{"formula": "gas-phase dissociative ionization e⁻ + BH(NEt2) → BH⁺ + NEt2 + 2 e⁻", "xc": "PBE0-D3(BJ)//ωB97X-D3(BJ)", "remark": "not checked against measurements", "0 K thermochemical limit for the reaction [eV]": 14.36}
{"formula": "gas-phase ion-pair formation e⁻ + InMe2(NSi2H6) → InMe(NSi2H6)⁺ + CH3⁻ + e⁻", "xc": "PBE0-D3(BJ)//ωB97X-D3(BJ)", "remark": "not checked against measurements", "0 K thermochemical limit for the reaction [eV]": 9.00}
{"formula": "gas-phase dissociative electron attachment e⁻ + Sn(tBu)(NMe2) → Sn(NMe2) + tBu⁻", "xc": "PBE0-D3(BJ)//ωB97X-D3(BJ)", "remark": "not checked against measurements", "0 K thermochemical limit for the reaction [eV]": 2.01}
{"formula": "WF5⁺ formation from gas-phase WF5Cl (e⁻ + WF5Cl → WF5⁺ + Cl + 2e⁻)", "xc": "ωB97M-V//ωB97X-D3(BJ)", "remark": "not checked against measurements", "0 K thermochemical limit for the reaction [eV]": 12.29}
{"formula": "gas-phase dissociative ionization e⁻ + GaMe(OH)2 → GaMe(OH)⁺ + OH + 2 e⁻", "xc": "CCSD(T)//ωB97X-D3(BJ)", "remark": "not checked against measurements", "0 K thermochemical limit for the reaction [eV]": 11.32}
{"formula": "the gas-phase dissociative electron attachment e⁻ + RhF2Cl → RhFCl⁻ + F", "xc": "B2GP-PLYP-D3(BJ)//ωB97X-D3(BJ)", "remark": "not checked against measurements", "0 K thermochemical limit for the reaction [eV]": -0.13}
{"formula": "gas-phase dissociative electron attachment e⁻ + Ti(NMe2)(OH)2 → Ti(NMe2)(OH)⁻ + OH", "xc": "r²SCAN-D4//ωB97X-D3(BJ)", "remark": "not checked against measurements", "0 K thermochemical limit for the reaction [eV]": 5.03}
{"formula": "electron-induced heterolytic cleavage MoFCl2 → MoCl2⁺ + F⁻ in the gas phase", "xc": "CCSD(T)//ωB97X-D3(BJ)", "remark": "not checked against measurements", "0 K thermochemical limit for the reaction [eV]": 10.49}
{"formula": "the gas-phase dissociative electron attachment e⁻ + RuClBr → RuCl + Br⁻", "xc": "PBE0-D3(BJ)//ωB97X-D3(BJ)", "remark": "not checked against measurements", "0 K thermochemical limit for the reaction [eV]": 0.20}
{"formula": "gas-phase dissociative ionization e⁻ + LaHEt2 → LaHEt + C2H5⁺ + 2 e⁻", "xc": "PBE0-D3(BJ)//ωB97X-D3(BJ)", "remark": "not checked against measurements", "0 K thermochemical limit for the reaction [eV]": 10.76}
{"formula": "F⁻ production by DEA to gas-phase SnF4(PH3) with SnF3(PH3) as the neutral fragment", "xc": "ωB97M-V//ωB97X-D3(BJ)", "remark": "not checked against measurements", "0 K thermochemical limit for the reaction [eV]": 1.34}
{"formula": "the gas-phase dissociative ionization e⁻ + LaCl3(SMe2) → LaCl2(SMe2)⁺ + Cl + 2 e⁻", "xc": "r²SCAN-D4//ωB97X-D3(BJ)", "remark": "not checked against measurements", "0 K thermochemical limit for the reaction [eV]": 10.57}